Computed values

According to vdW-DF-cx, orthorhombic Pd$_2$GeSi (Pmn2$_1$) (+1% biaxial strain in the (100) plane) has a DOS near E$_F$ (about ±0.2 eV) of 0.255 states/eV per atom. At the MACE-MPA-0 (machine-learned potential) level, MoHfP2 (P-3m1) shows an atomic volume of 15.7 Å^3/atom.